formula & symmetry & system & method & remark & result \\
\hline
zinc-blende ZnS & F-43m & vacancy of S, net spin 1 μB at charge +1 and 0 μB at charge 0 & r2SCAN + one-dimensional multiphonon theory with HSE06 coupling & one charge is never the lowest (negative U); one vibration describes it poorly; other routes probably dominate; such values missed their lab check badly, and real capture can be far faster & direct multiphonon capture cross-section at 300 K (electron capture at charge +1) 2.7e-14 cm²; direct multiphonon capture cross-section at 300 K (hole capture at charge 0) 2.8e-16 cm² \\
the product complex of the gas-phase protolysis Sc(acac)3 + HCl → Sc(acac)2Cl + Hacac & - & singlet; Hacac: acetylacetone (enol), acac: acetylacetonate & r2SCAN-D4//ωB97X-D3(BJ) & not checked against measurements & enthalpy at 298 K relative to the separated reactants -39.0 kJ/mol \\
interstitial H near the interface of HfO2 on In-terminated InAs(001) & - & 1.3 Å into the InAs from interface 1, the upper cation-terminated (001) face of InAs against HfO2, bonded to 1 O at charge +1, bonded to 1 O at charge -1 & HSE & one site in one model; one charge is only metastable; its depth differs with its charge; this method missed its lab check & transition level above valence band of InAs (+1/0) 2.52 eV; transition level below conduction band of InAs (+1/0) -2.28 eV; transition level above valence band of amorphous HfO2 (+1/0) 5.00 eV; transition level below conduction band of amorphous HfO2 (+1/0) 0.56 eV \\
Si(100)-(2×1), with one H on each dimer atom & - & reaction Si-H* + GaMe3 → Si-Me* + GaHMe2 (ligand's swap with surface hydrogen), 1.18 nm² cell & RPBE//r2SCAN+rVV10 & not checked against measurements & adsorption energy before reaction (negative if bound) 0.26 eV; reaction energy (from the separated reactants to the separated products) 0.01 eV; reaction energy (from the separated reactants to the separated products, at the best site found) -0.03 eV; reaction energy (from the separated reactants to the adsorbed products, before desorption) 0.58 eV; desorption energy of the gaseous product -0.57 eV \\
clean Ta(110) surface & - & surface Ta atom (bonded to H and 10 Ta, and to C of the adsorbate; 0.1 Å above the adsorbate-free surface's top heavy atom; one of 4 alike) beside reacted Pt(MeCp)Me3 (split into C8H13Pt (on Ta) and CH3 (on Ta)), adsorption density 0.81 nm⁻² & r2SCAN+rVV10 & other products may be lower & bond length Ta-H 2.10 Å; shortest bond length Ta-Ta 2.79 Å; longest bond length Ta-Ta 3.35 Å; bond length Ta-C (to the adsorbate) 2.44 Å \\
distorted cubic TaN(100) without adsorbates & - & surface Ta atom (bonded to 5 N, and to O of the adsorbate; 0.6 Å below the adsorbate-free surface's top heavy atom) beside intact adsorbed SiMe3(OMe), adsorption density 0.65 nm⁻² & r2SCAN on r2SCAN+rVV10 geometries & the thin slab distorts; the surface is metastable, as it has a lower form; at best metastable, as a reacted form is lower & Bader charge of Ta (ground state) 1.92 e; Bader charge of Ta (with the core hole, counting its charge) 1.42 e \\
amorphous SiO2 bearing F, in a rearranged configuration & - & recoil ejection of SiF from the surface, COM kick to SiF along the outward normal, E_recoil = 23.14 eV, 3 Si-O bonds to slab, group's Si at depth 1.22 Å from topmost atom, A_cell = 1.45 nm², T = 0 K, one run & r2SCAN molecular dynamics & a learned potential made the glass & gain in potential energy (at 72.21 fs) 16.56 eV; gain in potential energy (at 102.9 fs) 18.29 eV; gain in potential energy (at 136.59 fs) 16.74 eV \\
bare GaN(10-10) & - & etch step PF3(g) → F (on 1 Ga) + PF2 (on 1 Ga and 1 N), with the surface's Ga-N formed, and Ga-N parted (PF3 breaking its P-F bond), 0.99 nm² cell & r2SCAN+rVV10 & - & zero-point correction to the reaction energy (from the separated reactants to the product) 0.04 eV \\
isolated Pt adatom on H-terminated Ge(100)-(2×1) (one H per dimer atom) & - & - & rev-vdW-DF2 & the same calculation in r2SCAN+rVV10 missed its lab check on metal adatoms; a lower site was missed; a lower site may have been missed; the adatom is metastable, as it's lower once it enters or rearranges the surface; it has partly or wholly broken a bond of the surface & adsorption energy from the free atom (negative if bound) -4.519 eV \\
ZrSiO4 & I41/amd & Mg on Si's site & DD-RSH-CAM & this charge state isn't settled & distance from the Mg atom to its nearest neighbour, O (charge +1) 1.82 Å; displacement of the Mg atom from the lattice site (charge +1) 1.59 Å; distance from the Mg atom to its nearest neighbour, O (charge -2) 1.86 Å; displacement of the Mg atom from the lattice site (charge -2) 0.00 Å \\
amorphous Ga-Zn oxide (Ga:Zn = 1:2) & - & O atom (bonded to 1 Ga and 2 Zn at 1.82 to 1.98 Å), defect-free, quenched sample 6 & LAK on r2SCAN geometries & such values missed their lab check; a learned potential made the glass; the sign means little, as η is near 1 & quadrupole coupling C_Q of ¹⁷O 4.70 MHz \\
prereaction complex for gas-phase formation of Rh(CH3S)Cl2 and HCl from RhCl3 and CH3SH by protonolysis & - & singlet state & ωB97X-D3(BJ) & - & total Hirshfeld charge on the first reactant's atoms -0.41 e \\
one rhodium atom incorporated on the molybdenum sublattice of Mo3Si at 4.1 Å below the silicon-terminated (110) face & - & - & rev-vdW-DF2 & this method missed its lab check on pure metals & substitution energy (Rh taken from solid Rh, Mo returned to solid Mo) 0.59 eV \\
reaction Co(acac)2* → Co(acac)* + acac* on Co/Si-terminated CoSi(100) precovered with 10.2 H per nm² & - & 1.56 nm² cell, acac: acetylacetonate & r2SCAN+rVV10//rev-vdW-DF2 & the same calculation in rev-vdW-DF2 missed its lab check on clean surfaces' barriers; the energy of spin polarization is rev-vdW-DF2's; DFT didn't follow the whole path; the slab's lower magnetic state isn't used; may be off by tenths of an eV, from the treatment of spin; may be bound too weakly, as this method favours another spin & activation barrier from the adsorbed reactant 1.86 eV \\
rutile titanium dioxide & - & Rh-on-Ti substitution (Rh_Ti), charge +2, spin 3/2, about C2 symmetry, nucleus: O with 1 Rh at 1.82 Å and 2 Ti at 2.19 to 2.20 Å, 1.82 Å from the atom with the most spin, mean of 2 alike & HSE & the ground state is unsure & isotropic ¹⁷O hyperfine coupling a -15.3 MHz; axial ¹⁷O hyperfine coupling b (A∥ = a + 2b) -21.9 MHz; quadrupole coupling eQVzz/h of ¹⁷O 3.65 MHz; field-gradient asymmetry η 0.33; net spin on the atom (in its Voronoi cell) 0.625 electrons; net s spin on the atom (in its PAW sphere) 0.010 electrons \\
hexagonal lanthanum oxide & - & Zr-on-La substitution paired with a N-on-O substitution (Zr_La–N_O), charge +1, spin 1/2, on the O site with 6 La at a mean 2.73 Å, about C1 symmetry, nucleus: La with 7 O at 2.35 to 2.79 Å, 4.85 Å from the atom with the most spin & HSE & this charge is never the stable one; the isotropic part lacks core polarization & isotropic ¹³⁹La hyperfine coupling a 9.49 MHz; axial ¹³⁹La hyperfine coupling b (A∥ = a + 2b) 1.43 MHz \\